Computed values

Ca2Ir4NiP3 (calcium iridium nickel phosphide) (P-4m2, #115), manganese at the iridium position (Mn_Ir) (site 3 of 3), 1 of 12 replaced / GGA-PBEsol (remark: doubtful: it relaxed to a cell whose proportions differ from the given one's by over 8%) / substitutional energy: 0.54 eV